First-principles data

With r2SCAN+rVV10, we obtain for the band of the O-H stretch of weakly hydrogen-bonded OH bonded to Si (2 modes per cell) at the reacting site before the step O-H* + O-HfCl3* → (O)2HfCl2* + HCl (earlier: HfCl4 binds at O-H and loses Cl as HCl) on a-SiO2 with 4.1 surface OH sites per nm² (cell covering 1.5 square nanometres) (remark: such values missed their lab check in r2SCAN+rVV10; one small patch, and a learned potential made the glass; rough for a hydrogen-bonded group) an anharmonic wavenumber (Morse estimate) of 3528 cm-1.
With r2SCAN+rVV10, we obtain for the band of the N-H stretch of weakly hydrogen-bonded NH bonded to two Si (3 modes per cell) at the reacting site before the step N-H* + Hf(OMe)4 → N-Hf(OMe)3* + MeOH on β-Si3N4(0001) covered with NH2 (6.0 nm⁻²) and NH (6.0 nm⁻²) (cell covering 1.5 square nanometres) (remark: such values missed their lab check in r2SCAN+rVV10; rough for a hydrogen-bonded group) an anharmonic wavenumber (Morse estimate) of 3221 cm-1.